Q: What does N12-SX give for the cubic MgCuP (110) surface (F-43m, no. 216) (slab thickness = 4.1 Å)?
A: The ionization energy is 3.69 eV.